Simulation summary

r²SCAN predicts that ordered AgInTe0.5Se1.5 (C2) has an enthalpy of formation of -0.49 eV atom⁻¹.

r²SCAN predicts that cesium scandium iridium fluoride (Cs12ScIr3F28) (Immm) has an enthalpy of formation of -2.73 eV atom⁻¹.

r²SCAN predicts that the Fe-Co-Ni compound FeCo4Ni4 (I4/mmm) has an enthalpy of formation of -0.02 eV atom⁻¹.

r²SCAN predicts that zirconium rhodium hydride (Zr2Rh6H) (Fm-3m) has an enthalpy of formation of -0.71 eV atom⁻¹.

r²SCAN gives thallium silver vanadium fluoride (TlAg11V12F72) (C2/m) an enthalpy of formation of -2.56 eV atom⁻¹.

r²SCAN gives the Ba-Sn compound Ba5Sn3 (I4/mcm) an enthalpy of formation of -0.77 eV atom⁻¹.

r²SCAN predicts that the Zr-Pd-Bi compound Zr6PdBi2 (P-62m) has an enthalpy of formation of -0.47 eV atom⁻¹.

r²SCAN predicts that Ti3ZnB4 (P-6m2) has an enthalpy of formation of -0.84 eV atom⁻¹.

r2SCAN+rVV10 gives thorium osmium germanide (Th2OsGe) (P2_1/m) an enthalpy of formation of -0.59 eV atom⁻¹.

GGA-PBEsol predicts that stannite-type Cu2HgSnTe4 has an enthalpy of formation of -0.11 eV atom⁻¹.

r2SCAN+rVV10 predicts that Ge6SiO8 (F-43m) has an enthalpy of formation of -1.56 eV atom⁻¹.

r2SCAN+rVV10 gives Hf2Pb (I4/mmm) (no spin) an enthalpy of formation of -0.09 eV atom⁻¹.

r2SCANh predicts that cadmium beryllium tin oxide (Cd16Be7SnO24) (Pm) (no spin) has an enthalpy of formation of -1.65 eV atom⁻¹.

BEEF-vdW gives ErNi2Al3 (P6/mmm) an enthalpy of formation of -0.66 eV atom⁻¹.

r2SCAN+rVV10 gives Hf3TiO8 (I-42m) an enthalpy of formation of -3.71 eV atom⁻¹.

r²SCAN predicts that the La-Ru-Zn compound La2RuZn (P2_1/m) has an enthalpy of formation of -0.31 eV atom⁻¹.